Calculated properties

formula  space group  case  theory  surface energy per unit area [J/m^2]
Mn3Ir5(1 1 0) surface  Cmmm, no. 65  -  r²SCAN  2.57
Hf3N4  Pnma  (100) surface  r2SCAN+rVV10  2.01
A15 Mo3Pt  Pm-3n  (221) surface  r²SCAN  2.91
Ta6Nb5(3 1 0) surface  C2/m, no. 12  -  r2SCAN+rVV10  3.01
Zr6CuBi2(10-10) surface  P-62m, no. 189  -  r²SCAN  1.42
Ca3Ni2Sn7(1 3 1) surface  Cmmm, no. 65  no spin  r2SCAN+rVV10  0.85
Sc2ZrN3(1 0 -1) surface  C2/m, no. 12  -  r²SCAN  1.48
CuHgInTe3(3 1 0) surface  C2221, no. 20  -  r²SCAN  0.29
Gd2PtAl6Si4  R-3m  (10-14) surface  r²SCAN  1.16
NdGaSb2(1 1 2) surface  I-42d, no. 122  -  r2SCAN+rVV10  0.87
ZrFeCo(1 1 2) surface  Imma, no. 74  -  r²SCAN  2.39
HoScOs  Pnma  (001) surface  r²SCAN  1.41